Simulation summary

crystal & symmetry & case & functional & distance from Y to its farthest first-shell neighbor [Å] & ⟨ε⊥⟩ [%] \\
\hline
Al1 Ga2 In1 N6 Y2 & P1 & +0.75% uniaxial strain along [001] & DFT (LDA) & 2.327 & -0.284 \\